First-principles data

| crystal | space group | method | remark | result |
|---|---|---|---|---|
| Nb2AlC MAX phase | P63/mmc | HSE06 | - | cell volume per atom 14 A^3/atom |
| CaCuRuSi2 | I-4m2 | r²SCAN | doubtful; without LO-TO splitting | highest phonon wavenumber at q = 0 (without LO–TO splitting) 366 cm-1 |